DFT results

With BEEF-vdW against the same mixture relaxed again, we obtain for Ta5W4B2 in Cmmm (compare: mixture) a ΔE vs. competing-phase mixture (BEEF-vdW) of 21 meV/atom.

Calculations on Hf3LiN4 in Pm-3m, #221 (compare: mixture) with BEEF-vdW against the same mixture relaxed again yield a ΔE vs. competing-phase mixture (BEEF-vdW) of 42 meV/atom.

With BEEF-vdW against the same mixture relaxed again, we obtain for Ca5Sm2Rh in R-3m (compare: mixture) a ΔE vs. competing-phase mixture (BEEF-vdW) of 48 meV/atom.